HSE06+D3 run on Pb3SnTe4 (space group P4/mmm) finished: calculated E_gap = 0.51 eV
DFT-r2SCAN run on CdIn2GeAs4 (space group I-42m), (102) surface finished: non-dissociative H2 adsorption energy with the r2SCAN functional = -0.05 eV
DFT-r2SCAN run on AgAlSnS4 (space group P4322) finished: density = 4.38 g/cc, energy above the convex hull of competing phases = 16 meV per atom, E_coh = 3.79 eV/atom
DFT-r2SCAN run on Ti2N (space group Cmcm), (012) surface finished: specific surface energy = 2.03 J m-2
r2SCAN+DMFT at 600 K with a fixed double counting run on YCr2Al20 (space group Fd-3m), double counting: fixed, kelvin: 600, wavelength: 633 finished: paramagnetic gap from the DMFT optics calculation = 0.0 eV, DMFT-calculated reflectivity R at λ = 633 nm = 68 %, DMFT absorption coefficient at 633 nm = 95.9 per μm, optical spectral weight ratio SW_DMFT/SW_band (0.5 eV cutoff) = 99 %, solar absorptivity of the planar metal surface from dynamical mean-field theory = 29 %, DMFT luminous transmittance of a 10 nm thick metallic film = 12 %
DFT-r2SCAN run on Mg2AgIn (space group P4/mmm) finished: density = 5.56 g/cc, energy above the convex hull of competing phases = 16 meV per atom, E_coh = 2.33 eV/atom, N(E_F) = 0.31 per eV per atom
r2SCAN+U run on LaCrTeO6 (space group P-31c) finished: enthalpy of formation = -2.40 eV/atom
RPBE run on Cu2ScO4 (space group C2/c), compare: mixture finished: GGA-RPBE atomic volume = 10.53 Å³/atom, RPBE formation energy = -1.402 eV/atom, highest RPBE on-site magnetic moment = 0.42 μ_B